At the PET-OMat-S (machine-learned potential) level, Pd3Ni7 (space group No. 12) (remark: without LO-TO splitting) shows a highest Γ-point phonon frequency of 261 cm⁻¹.
At the SevenNet-l3i5 (machine-learned potential) level, neutral Al_{Zr} in ZrGaAl (space group No. 62) (24-atom supercell, referenced to the pure elements) shows a formation energy of 1.89 eV.
According to PET-OMat-S (machine-learned potential), Mn_{Cu} (site 1 of 2) in enargite-type copper thiophosphate (1 of 12 replaced) has an energy of substitution of 0.13 eV.
At the DFT-LDA level, Br substituting for Se (site 2 of 2) in Sn4PtS8Se2 (space group Cm) (1 in 4) shows a calculated largest energy gap near the Fermi level of 0.981 eV and a calculated HOMO-LUMO energy gap ΔE_HL of 0.000 eV.
At the HSE06 hybrid DFT level, Au_{Rh} (site 1 of 4) in Rh8Pt3 (space group No. 12) (1 of 24 replaced) shows an average DOS within approximately ±0.4 eV of the Fermi level of 1.044 states/eV per atom.
At the DFT (PBEsol) level, Au3Cu2Ge (space group No. 123) shows an average DOS within approximately ±0.4 eV of the Fermi level of 0.326 states/eV per atom.
According to r2SCAN meta-GGA, neutral Se_{Rh} (4-fold site) in Rh5PdSe8 (space group No. 119) (28-atom supercell, referenced to the pure elements) has a formation energy of 1.73 eV.
At the HISS level, Si_{Ga} (next to 8 Ga, 2 Mg and 2 Zn) in MgZnGa6 (space group No. 123) (1 of 24 replaced) shows an average DOS within approximately ±0.4 eV of the Fermi level of 0.307 states/eV per atom.
At the DFT (PBEsol) level, neutral Au_{Ga} in Au6Cu3Ga2 (space group No. 2) (cell size N_atoms = 33) shows an average DOS within approximately ±0.4 eV of the Fermi level of 0.294 states/eV per atom.
At the r2SCAN meta-GGA level, the (10-10) surface of Ti3Co2Cu (space group P-3m1) (7.2 Å film) (remark: doubtful) shows a work function Φ of 3.62 eV.
At the r2SCAN meta-GGA level, Ca2FeMoO6(010) surface (space group No. 14) (11.0-Å-thick slab) shows a work function Φ of 4.20 eV.
At the optB88-vdW level, neutral Vac_{Ni} in VNiP (space group No. 189) (27-atom supercell, referenced to the pure elements) (remark: doubtful: it includes the strain energy of another functional's geometry) shows a formation energy of 0.85 eV.
At the r2SCAN meta-GGA level, Ti5Ta(10-10) surface (space group No. 189) (8.7-Å-thick slab) (remark: doubtful: it includes the strain energy of another functional's geometry) shows an E_surf of 2.00 J/m^2.
At the r2SCAN meta-GGA level, neutral V_{Cd} (site 4 of 4) in Cd2HgTe3 (space group No. 156) (cell size N_atoms = 36) shows an average outward relaxation of the first-neighbor shell around the defect of -0.210 Å and a maximum host-atom displacement of 0.243 Å.
According to vdW-DF2, neutral Y_{i} in YGaAl2 (space group No. 123) (32-atom supercell, referenced to the pure elements) (remark: doubtful: it includes the strain energy of another functional's geometry) has a formation energy of 2.08 eV.
According to r2SCAN+D3(BJ), neutral Cs_{Rb} in CsRbK2OI2 (space group No. 107) (35-atom supercell, referenced to the pure elements) has a formation energy of -0.10 eV.
At the DFT (PBEsol) level, PdAu2Al6(001) surface (space group No. 71) (19.0-Å-thick slab) shows a calculated bandgap of 0.00 eV.
At the r2SCAN meta-GGA level, neutral V_{Al} (site 1 of 2) in montebrasite (LiHAlPO5) (cell size N_atoms = 36) shows a net spin magnetisation per cell of 3 μB.
According to HSE06 hybrid DFT, FeBi2F8 (space group C2/m) has a calculated bandgap of 3.15 eV.
At the DFT-LDA level, Au4Ag3(110) surface (space group No. 71) (11.7-Å-thick slab) (remark: doubtful: it includes the strain energy of another functional's geometry) shows an E_surf of 1.40 J/m^2.
At the r2SCAN meta-GGA level, neutral V_{C} (site 1 of 4) in Hf6NbC7 (space group No. 166) (cell size N_atoms = 42) shows an average outward relaxation of the first-neighbor shell around the defect of 0.138 Å and a maximum host-atom displacement of 0.188 Å.
At the r2SCAN meta-GGA level, BaVF6 (space group No. 166) shows an average volume per atom of 14.0 Å³/atom.
According to HSE06 hybrid DFT, Pb_{Mg} (12-fold site) in SrMg6Zn4 (space group No. 187) (1 of 18 replaced) has an average DOS within approximately ±0.4 eV of the Fermi level of 0.322 states/eV per atom.
At the PBEsol+D3(BJ) level, Au_{Pb} in RbPbAs (space group No. 186) (1 of 8 replaced) (remark: doubtful: the moment doesn't fit the electron count, so bands are partly filled on this k-mesh) shows a net spin magnetisation per cell of 0.551 μB and a largest local magnetic moment (spin contribution) of 0.081 μB.
At the MS0 level, beta-tellurium trioxide(10-10) surface (7.2-Å-thick slab) shows an EA of 7.15 eV.
According to PET-OMat-S (machine-learned potential), NiMoB (space group No. 125) has a compression modulus of 255 GPa.
At the PET-OMat-S (machine-learned potential) level, La2Rh (space group No. 166) shows an average volume per atom of 32.6 Å³/atom.
At the HSE06 hybrid DFT level, the (100) surface of Ag2ZnSiO4 (space group I-4) (9.9 Å film) shows a calculated bandgap of 2.30 eV.
At the MACE-MPA-0 (machine-learned potential) level, Al4AsSb3(11-20) surface (space group No. 156) (6.4-Å-thick slab) shows an E_surf of 0.42 J/m^2.
According to HSE06 hybrid DFT, Ti6TaAlC4 (space group No. 187) has an average DOS within approximately ±0.4 eV of the Fermi level of 0.365 states/eV per atom.
At the AM05 level, an atomically thin sheet of scandium iodide shows an EA of 3.85 eV.
At the MS0 level, CsRb3TeSSe4 (space group No. 8) shows a calculated bandgap of 1.46 eV.